First-principles data

Crystal & Space group & Case & Functional & Calculated band gap [eV] \\
\hline
PtHg & - & (110) film, about 8 Å thick, with Mn for the outermost Hg & HSE06 & 0.0 \\
tin telluride (SnTe2) & No. 205 & - & GGA-PBEsol & 0.0 \\